At the r2SCAN level, SnZnSc<sub>2</sub>O<sub>6</sub> (space group R3, #146) (+1% uniaxial strain along [0001]) shows a static k value of 17.1.

According to TM, YAg<sub>2</sub>RbCl<sub>6</sub> (space group R-3, #148) (remark: doubtful) has a directional harmonic mean hole mass ⟨1/m<sub>h</sub>*⟩⁻¹ of 3.317 mₑ.